According to r2SCAN on r2SCAN+rVV10 geometries, the 2H polytype of MoTe2 (P63/mmc) with tantalum replacing 12.5% of the molybdenum (1.6×10²¹ dopant atoms per cm³) (bulk layered crystal, periodic array of neutral dopants, at the undoped r2SCAN+rVV10 lattice, no spin-orbit coupling) (remark: not checked against measurements) has an E_F depth below E_V (undoped host in the RBA, same hole density p) of 0.226 eV and a g(E_F) of the undoped host in the rigid-band model at equal hole concentration of 2.1e+22 per eV per cm³. At the LAK on r2SCAN geometries level, InAs (F-43m) with Zn on 6.25% of the In sites (1.1×10²¹ cm⁻³) (periodic array of neutral dopants, at the undoped r2SCAN+rVV10 lattice, no spin-orbit coupling) (remark: not checked against measurements) shows a valence band maximum relative to the Fermi level of 0.263 eV and a distance of the Fermi level below the bottom of the conduction band of 0.847 eV.